DFT results

| crystal | space group | method | result |
|---|---|---|---|
| Be4SrO5 | P21/c | r2SCAN | atomic volume 10 Å^3/atom |
| NaCuHgHfO4 | Pbcm | HSE06 | theoretical smallest direct gap 3.25 eV; D_calc 7.26 g/cm3; signed distance to the hull of all other phases (positive above) 43 meV atom⁻¹ |